{"formula": "adsorbate-free Si(100) with buckled Si-Si dimers in a p(2×2) arrangement", "case": "C atom (bonded to 2 H, C and S) of intact adsorbed EtSH, surface coverage 0.85 nm⁻²", "xc": "HSE06 ΔSCF on r2SCAN+rVV10 geometries", "remark": "its lab check passed, but had no case like this; at best metastable, as a reacted form is lower; less sure, as electrons probably drifted into a level that the hole pulls down", "core-level C 1s binding energy (from the vacuum level of the adsorbate-free surface, calibrated to one measured line) [eV]": 290.82}
{"formula": "bare RuAl(110) surface", "case": "C atom (in C4H9S; bonded to 3 H and C) of reacted BuSH (split into C4H9S (on Ru) and H (on Ru)), surface coverage 1.00 nm⁻²", "xc": "r2SCAN ΔSCF on r2SCAN+rVV10 geometries", "remark": "its lab check passed, but had no case like this; other products may be lower", "core-level C 1s binding energy (from the Fermi level, calibrated to one measured line) [eV]": 284.65}
{"formula": "SiO2(101) (α-cristobalite, single SiOH: 4.9 nm⁻²)", "case": "C atom (in C5H13O2Si; bonded to 2 H, C and Si) of the adsorbed product of the step O-H* + Si(nPr)(OMe)3 → O-Si(nPr)(OMe)2* + MeOH, surface coverage 0.61 nm⁻²", "xc": "r2SCAN ΔSCF on r2SCAN+rVV10 geometries", "remark": "its lab check passed, but had no case like this; the product may have lower forms", "core-level C 1s binding energy (from the vacuum level of the adsorbate-free surface, calibrated to one measured line) [eV]": 290.21}
{"formula": "Mo(110) (clean surface)", "case": "C atom (bonded to 2 H, O and C) of intact adsorbed BuOH, surface coverage 0.89 nm⁻²", "xc": "RPBE ΔSCF on r2SCAN+rVV10 geometries", "remark": "its lab check passed, but had no case like this", "core-level C 1s binding energy (from the Fermi level, calibrated to one measured line) [eV]": 286.71}
{"formula": "bare Rh(111)", "case": "C atom (in CH3In; bonded to 3 H and In) of reacted InMe3 (split into CH3In (on Rh) and 2 × CH3 (on Rh)), coverage 1.01 per nm²", "xc": "PBEsol ΔSCF on r2SCAN+rVV10 geometries", "remark": "its lab check passed, but had no case like this; other products may be lower; a charge-transfer final state, so the main line may lie higher", "core-level C 1s binding energy (from the Fermi level, calibrated to one measured line) [eV]": 283.82}
{"formula": "amorphous HfO2 surface with OH at an areal density of 6.7 nm⁻²", "case": "C atom (bonded to H, 2 C and Zr; one of 5 alike) of intact adsorbed ZrCp(NMe2)3, surface coverage 0.84 nm⁻²", "xc": "PBEsol ΔSCF on r2SCAN+rVV10 geometries", "remark": "its lab check passed, but had no case like this; one small patch, and a learned potential made the glass; a bond of the surface opens", "core-level C 1s binding energy (from the vacuum level of the adsorbate-free surface, calibrated to one measured line) [eV]": 289.36}
{"formula": "Ru(0001) (clean surface)", "case": "C atom (in C12H13Ru; bonded to H, 2 C and Ru; C-C 1.42 to 1.46 Å, C-Ru 2.39 Å; one of 6 alike) of reacted (benzene)(1,3-cyclohexadiene)ruthenium (split into C12H13Ru (on Ru) and H (on Ru)), surface coverage 0.99 nm⁻²", "xc": "r2SCAN ΔSCF on r2SCAN+rVV10 geometries", "remark": "its lab check passed, but had no case like this; other products may be lower", "core-level C 1s binding energy (from the Fermi level, calibrated to one measured line) [eV]": 284.20}
{"formula": "amorphous InGaZnO4 surface with OH at an areal density of 6.9 nm⁻²", "case": "C atom (in CH3; bonded to 3 H, and to Ga of the surface) of reacted AlMe3 (split into C2H6Al (on O) and CH3 (on Ga)), surface coverage 0.86 nm⁻²", "xc": "PBEsol ΔSCF on r2SCAN+rVV10 geometries", "remark": "its lab check passed, but had no case like this; one small patch, and a learned potential made the glass; the surface is metastable, as it has a lower form; other products may be lower", "core-level C 1s binding energy (from the vacuum level of the adsorbate-free surface, calibrated to one measured line) [eV]": 288.51}